Simulation summary

HSE12 run on MgGa2SnN4 [Pmm2] finished: theoretical direct gap Eg,dir = 2.085 eV
HSE06 run on B7N5As2 [I-4m2] finished: theoretical direct gap Eg,dir = 1.188 eV
PET-MAD-S 1.6+D3(BJ) (machine-learned potential) run on Cs4SiGeS6 [Cm] finished: lowest optical phonon frequency at Γ (imaginary shown as negative) = 30.32 1/cm
HSE06 run on Ge2SiC [Pmm2], under biaxial strain of +3% in the (001) plane, other dimensions fixed finished: D(E) averaged from about 0.2 eV below to about 0.2 eV above EF = 0.189 states/eV per atom, Fermi-surface average of vF = 9.518 10⁵ m/s
r²SCAN+rVV10 run on TiNbMoGa [P4mm] finished: formation enthalpy = -0.36 eV atom⁻¹
HSE06 run on In5As4Sb [I-4], +2.4% shear, axes [001] and [110] finished: theoretical band-gap energy = 0.25 eV
SevenNet-0 (machine-learned potential) run on Mg3Sc4Cu [P4/mmm] (remark: doubtful: it relaxed to a cell whose proportions differ from the given one's by over 8%) finished: formation enthalpy = -0.12 eV atom⁻¹
DD-RSH-CAM run on Cd2Zn3S2Te3 [R3m], +1.6% (0001) biaxial strain finished: theoretical band-gap energy = 1.32 eV
HSE06 run on antiperovskite Ca3SnO [Pm-3m], +0.75% biaxial strain in the (110) plane finished: theoretical direct gap Eg,dir = 0.381 eV, total energy per atom referenced to zero strain = 1.126 meV atom⁻¹, average in-plane stress (tensile positive) = 1.052 GPa
LDA run on TaNbRh2In [Cmcm] finished: D(E) averaged from about 0.4 eV below to about 0.4 eV above EF = 0.764 states/eV per atom
r2SCAN run on LaIr2B2N [I4/mmm], uniaxial strain ε = -0.8% along [001] finished: lowest optical phonon frequency at Γ (imaginary shown as negative) = 103.2 1/cm
r2SCAN run on Al3BN4 [P-43m] (remark: without LO-TO splitting) finished: maximum zone-center phonon frequency (no LO-TO splitting) = 786 1/cm
HSE06 run on Rb2VCl3F [Immm], +2.4% uniaxial strain along [001] (remark: not the ground state) finished: theoretical band-gap energy = 3.22 eV
PBEsol+SOC run on Sc5FePo6 [P-31m] (remark: not the ground state) finished: magnetic moment = 0.25 μB/atom
HSE06 run on CdZn2STe2 [C222] finished: theoretical direct gap Eg,dir = 0.818 eV
rVV10 run on InSnGaF6 [P3] finished: CBM effective mass = 0.63 m₀
r2SCAN run on Rb2PdCd2Cl8 [C2/m] (remark: doubtful) finished: CBM effective mass = 3.75 m₀
PBEsol run on BeCdSn2P4 [I-4] finished: direction-averaged hole mass mh (harmonic mean) = 0.175 m₀, shear modulus (VRH average) = 38.61 GPa, VRH Young's modulus = 98.15 GPa, C11 = 104.4 GPa, C12 = 54.10 GPa, C13 = 54.09 GPa
HSE06 run on BaAg3In [I4mm] finished: formation enthalpy = -0.23 eV atom⁻¹
HSE03 run on Ti2TaSn [Cmcm] finished: D(E) averaged from about 0.2 eV below to about 0.2 eV above EF = 0.730 states/eV per atom
PBEsol run on CaCuRuSi2 [I-4m2] finished: average volume per atom = 16.0 Å^3/atom
HSE06 run on CuAlBr4 [I-4] finished: lowest optical phonon frequency at Γ (imaginary shown as negative) = 36.29 1/cm
PBEsol run on Sr2ScAuO6 [Fm-3m], with the lattice vectors of Ba2ScAuO6 finished: theoretical direct gap Eg,dir = 1.461 eV
PBEsol run on CaBeSi2N4 [I-4] finished: average volume per atom = 10.3 Å^3/atom